DFT results

- Fr2AuSbCl6 [Fm-3m]: r²SCAN+rVV10 centroid of the occupied Cl 3p PDOS (E_VBM = 0) -3.85 eV